KLiSe (P4/nmm) was studied in r²SCAN, where its pressure coefficient dν/dP of the highest optical mode at Γ equals 10.94 cm⁻¹ per GPa, its Grüneisen parameter γ of the highest Γ-point mode equals 0.77, its pressure coefficient of the highest-frequency Raman mode equals 16.17 cm⁻¹ per GPa, its γ_min for Γ-point modes with ω > 50 cm⁻¹ equals 0.69, its hydrostatic bulk modulus equals 26 GPa and its ω_max(Γ) without LO-TO splitting equals 372 cm⁻¹. TlLaSe2 (R-3m, rhombohedral) was studied in r²SCAN, where its ion-clamped dielectric constant (r²SCAN) equals 7.02. Within HSE06, Cs2PbO3 (Cmcm, orthorhombic) is found to have a V/N of 23 Å³ per atom. Heusler ScPd2Al (Fm-3m, cubic) was studied in PBEsol, Reuss's bound at 300 K, where its PBEsol Reuss bulk modulus KR at room temperature equals 138 GPa. Hg3ZnTe4 (P-43m, cubic) was studied in r²SCAN+rVV10, where its V/N equals 33 Å³ per atom. Within r²SCAN+rVV10, NaCl-type tin antimonide is found to have a density ρ of 7.02 g/cm³, an energy above the convex hull of competing phases of 6 meV/atom, an E_coh of 3.14 eV per atom and an electronic DOS g(EF) of 0.37 per eV per atom. As measured, SnSb (Fm-3m) has a density of 6.94 g/cm³ (B1). rubidium hexafluorostannate (P-3m1, trigonal) was studied in r²SCAN, where its static dielectric constant ε0 equals 6. Within PBEsol, quasi-harmonic to first order, L12 titanium trialuminide is found to have a PBEsol mean coefficient of linear thermal expansion (CLTE) between 300 and 1000 K of 13.3 10⁻⁶/K, an average linear thermal expansion coefficient at room temperature (PBEsol) of 12.0 10⁻⁶/K and a PBEsol Grüneisen parameter γ at room temperature of 1.64. Measurements on TiAl3 (I4/mmm) find a linear thermal expansion coefficient of 13.5 10⁻⁶/K. Within r²SCAN, CeCoSi2 (Cmcm, orthorhombic) is found to have a ΔEf of -0.7 eV per atom. cubic K2SiF6 (Fm-3m) was studied in r²SCAN, of the electrons alone, at long wavelengths, where its refractive index anisotropy (Δn) equals 0.000 and its refractive index n equals 1.376. As measured, K2SiF6 (Fm-3m) has a refractive index of 1.3391 (I1_1 type, at 589 nm). Mg3CdS4 (P-43m, cubic) was studied in phonons at Γ and the response to a field (r²SCAN), where its DC dielectric constant specified in the AMSET settings equals 6.9 and its effective energy of the polar optical phonons equals 45 meV. sodium hexafluoroantimonate (Fm-3m, cubic) was studied in r²SCAN, of the electrons alone, at long wavelengths, where its refractive index n equals 1.308 and its refractive index anisotropy (Δn) equals 0.000. cubic RbPbBr3 (Pm-3m) was studied in r²SCAN+rVV10, where its ΔEf equals -1.4 eV per atom. A (20-21)-oriented surface of Sc5Pt9Si7 (P-6, hexagonal) was studied in r²SCAN, where its surface energy γ equals 1.7 J/m^2. Within HSE06, LaCuZnP2 (P3m1) is found to have a calculated direct band gap of 1.34 eV. ZrBeB (P-6m2, hexagonal) was studied in r²SCAN, where its lowest optical phonon frequency ω_opt(Γ) equals 322 cm⁻¹ and its ω_max(Γ) without LO-TO splitting equals 689 cm⁻¹. Within PBEsol, Nb3Tl (Pm-3n, cubic) is found to have a ΔEf of 0.1 eV per atom. Within r²SCAN+rVV10, Ca2BiBr (R-3m, rhombohedral) is found to have a V/N of 32 Å³ per atom. Within PBEsol with the coupling to phonons, ZrBeSi (P6_3/mmc, hexagonal) is found to have an electronic specific heat coefficient γ of 1.17 mJ/(mol K²). A (111)-oriented surface of Pt4Si (P4/nmm, tetragonal) was studied in r²SCAN, where its surface energy γ equals 1.7 J/m^2. rubidium hexafluorosilicate (Fm-3m, cubic) was studied in r²SCAN, where its ΔEf equals -3.4 eV per atom. When it is measured, the formation enthalpy is -3.268 eV/atom (single crystal, 298 K). Cs2AgLuCl6 (Fm-3m, cubic) was studied in r²SCAN+rVV10, where its ΔEf equals -2.2 eV per atom. Within r²SCAN+rVV10, cubic zinc telluride is found to have a ΔEf of -0.5 eV per atom. Measurements on it find a formation enthalpy of -28.5 kcal/mol (298 K). Within PBEsol, hafnium lead carbide MAX phase is found to have a resistivity anisotropy ρ_max/ρ_min of 3.72, a minimum eigenvalue of the electron-phonon resistivity tensor ρe-ph at room temperature of 11.61 μΩ cm, a line resistivity at 8 nm linewidth and 300 K (square cross-section) of 20.7 μΩ cm, a Drude relaxation time at room temperature of 11.8 fs, a plasma frequency (PBEsol) of 5.20 eV and an electron-phonon resistivity at 77 K in the Ziman approximation of 2.69 μΩ cm.